First-principles data

We ran r²SCAN+U on orthorhombic LiVPO4 (space group No. 62) and found that its volume is 10 Å³/atom.
We ran DFT (r2SCAN) on orthorhombic Ca3Co5AlSi6 (space group No. 44) and found that its volume is 15 Å³/atom.